DFT results

[transition-state theory on rev-vdW-DF2//r2SCAN+rVV10] clean tungsten (110) surface, reaction Ru(EtCp)2 → C14H17Ru* + H* (by C-H scission; Ru(EtCp)2 = bis(ethylcyclopentadienyl)ruthenium) at a full inhibitor layer of aniline (bound by aniline → C6H6N* + ½ H2; 2.0 per nm²), 1.48 nm² cell, gas at 10 Pa (remark: not checked against measurements; assumes that the H is carried off; with estimated vibrations): log10 of the net rate per site in s⁻¹, ignoring competing reactions (150 °C) = 4.1, log10 of the net rate per site in s⁻¹, ignoring competing reactions (250 °C) = 3.5, log10 of the net rate per site in s⁻¹, ignoring competing reactions (350 °C) = 2.8
[PBE0-D3(BJ)//ωB97X-D3(BJ)] intermediate of the gas-phase ligand exchange Rh(acac)(cod) + AlH3 → RhH(cod) + AlH2(acac), singlet, with both the old and the new bonds; acac: acetylacetonate, cod: 1,5-cyclooctadiene (remark: not checked against measurements): enthalpy at 298 K relative to the separated reactants = -149.1 kJ/mol
[r2SCAN+rVV10] Si(001)-(2×1) with no spectator adsorbates around the reaction site, reaction H* + H* → H2(g) (recombinative desorption) at neighbouring atoms of two dimers in one row (Si-H and C-H), 2.36 nm² cell: zero-point correction to the activation barrier = -0.20 eV
[DD-PBE0] O interstitial in amorphous In-Ga-Zn-O (In:Ga:Zn = 3:1:2), at a site where it rests at charge 0 as a peroxide ion, with O bonded to Ga at 1.86 Å, In at 2.27 Å, and O bonded to Zn at 2.02 Å, In at 2.32 Å, Fermi level at the conduction band minimum, against ½O2 (remark: a learned potential made the glass; not checked against measurements, and a related check on crystals missed; one site in one model): formation energy (charge 0) = 0.71 eV, formation energy (charge -2) = -0.95 eV
[r2SCAN+rVV10//rev-vdW-DF2] reaction cyclo[CH(SiH3)CHCHCHCH]* → cyclo[CH(SiH2)CHCHCHCH]* + H* on Si-terminated hexagonal MoSi2(10-11) (remark: the same calculation in rev-vdW-DF2 missed its lab check; the saddle is mainly another motion than the bond's breaking): activation barrier from the adsorbed reactant = 0.56 eV, energy of the transition state relative to the gas-phase reactant = -0.80 eV
[rev-vdW-DF2] Mo(CH2CHCHCH2)(ads) on Mo(110) (remark: this method missed its lab check): formation energy (against Mo(s), CH4(g) and H2(g)) = 2.94 eV
[HSE06 on r2SCAN geometries] amorphous InGaZnO4 (a-InGaZnO4), Zn atom (bonded to 5 O; 3.06 Å from the defect) at an O vacancy holding one H (charge +1; as H on metal; the missing O was bonded to 1 In and 2 Zn; nearest metals Zn at 2.0 Å, In at 2.1 Å, Zn at 2.3 Å, Ga at 2.8 Å and Ga at 3.0 Å) (remark: such values missed their lab check; a learned potential made the glass; the sign means little, as η is near 1): quadrupole coupling C_Q of ⁶⁷Zn = -24.4 MHz
[HSE06 on r2SCAN geometries] non-crystalline Ga-Zn oxide of metal composition Ga:Zn = 1:5, O atom (neighbours Zn at 1.86 Å (which has 3 O), Zn at 1.91 Å (4 O), Zn at 1.97 Å (4 O); 2.17 Å from the defect) at an O vacancy holding one H (charge 0; as H on metal; the missing O was bonded to 1 Ga and 3 Zn; nearest metals Ga at 1.7 Å, Zn at 2.2 Å, Zn at 2.3 Å, Zn at 2.7 Å and Zn at 3.3 Å) (remark: a learned potential made the glass; it may ionize in a larger cell; this form is never the stable one in HSE06): net s spin on the atom (in its PAW sphere) = 0.005 electrons, net p spin on the atom (in its PAW sphere) = 0.098 electrons
[transition-state theory on HSE06-D3(BJ)//r2SCAN+rVV10] amorphous MoO3 with 4.1 OH per nm² (a model of molybdenum's native oxide), reaction [C2H3O2]* + Ru(tmm)(CO)3 → [C2H3O2]Ru(tmm)(CO)2* + CO (Ru(tmm)(CO)3 = tricarbonyl(trimethylenemethane)ruthenium) at a full inhibitor layer of acetic acid (bound by AcOH + OH* → C2H3O2* + H2O; 4.1 per nm²), 1.46 nm² cell, gas at 10 Pa (remark: not checked against measurements; a structure isn't fully relaxed; from a constrained structure, not a true saddle; one patch of a glass that a learned potential made; the reference layer relaxed to a lower form; with estimated vibrations): log10 of the rate constant of the reaction from the adsorbed state in s⁻¹ (250 °C) = -7.3
[r2SCAN with semicore states] non-crystalline In-Ga oxide of metal composition In:Ga = 1:1, Ga atom (bonded to 4 O at 1.82 to 1.88 Å) (the lower in coupling of 2 such), defect-free, quenched sample 3 (remark: such values missed their lab check; a learned potential made the glass): quadrupole coupling C_Q of ⁷¹Ga = -10.3 MHz
[DFT-r2SCAN] non-crystalline Ga-Zn oxide of metal composition Ga:Zn = 1:1, O atom (bonded to 1 Ga and 2 Zn; 1.93 Å from the defect) at interstitial H (charge -1; as a hydroxyl; nearest metals Ga at 2.3 Å, Zn at 2.5 Å, Zn at 2.8 Å, Zn at 2.9 Å and Zn at 3.0 Å) (remark: not checked against measurements; a learned potential made the glass; metals trap two of the electrons, and in HSE06 such forms are almost never as stable as charge +1; includes a lasting rearrangement of the glass; without the cell's charged background, about 0.2 eV higher per unit of positive charge; with the core hole its sign may differ): initial-state O 1s binding-energy shift (relative to its element's mean in the defect-free film) = -0.03 eV, initial-state O 1s binding-energy shift (relative to the same atom without the defect) = 0.30 eV
[ωB97M-V//r2SCAN+rVV10] ZnF2(110) with a single ZnF2 unit added, reaction Zn* + 2 F* + 2 Sn(acac)2(g) → Zn(acac)2(g) + 2 SnF(acac)(g) at the added Zn atom (originally bonded to 5 F), 1.65 nm² cell (remark: r2SCAN+rVV10 missed its lab check on which materials etch): overall reaction energy per atom removed = 0.95 eV
[rev-vdW-DF2] β-Si3N4(0001) covered with NH2 (6.0 nm⁻²) and NH (6.0 nm⁻²), band of the Si-N stretch of NH bonded to Hf and Si (2 modes per cell) at the reacting site after the step N-H* + Hf(NEtMe)4 → N-Hf(NEtMe)3* + HNEtMe, 1.5 nm² cell (remark: the product may have lower forms): mean length of the stretching bonds = 1.718 Å
[RPBE] Σ3 (110) twist grain boundary in rock-salt HfN (remark: not checked against measurements): grain boundary energy = 1.528 J/m²
[r2SCAN with HSE06 band edges] Pb2ZrTiO6 (space group No. 160), Cr interstitial (Cr_i) (remark: a lower state may be missing; less sure for a partly filled d or f shell; an unsure finite-size correction; the host's gap is unsure): transition level above valence band (+6/+5) = 0.32 eV, transition level below conduction band (+6/+5) = 3.56 eV
[r2SCAN + transition-state theory with r2SCAN vibrations] Al3Sc (space group No. 221), 0.2 at.% excess Sc (remark: this method missed its lab check on diffusion in compounds; a lower path may exist): Arrhenius activation energy at 300 °C of the net-transport (not tracer) diffusivity of whole formula units = 1.93 eV, log10 of the net-transport (not tracer) diffusivity of whole formula units in cm²/s at 100 °C = -29.9, log10 of the net-transport (not tracer) diffusivity of whole formula units in cm²/s at 300 °C = -20.8, log10 of the net-transport (not tracer) diffusivity of whole formula units in cm²/s at 400 °C = -18.2, prefactor of the net-transport (not tracer) diffusivity of whole formula units = 0.0002 cm²/s, activation volume of the net-transport (not tracer) diffusivity of whole formula units = 0.95 atomic volumes